Simulation summary

The C-Si pair (C<sub>i</sub>–Si<sub>C</sub>) in 4H-SiC [P6<sub>3</sub>mc, #186] (4H, q = 0, C1 defect symmetry) was studied in PBEsol at r²SCAN's lattice, where its C–C bond length at the defect equals 1.470 angstrom.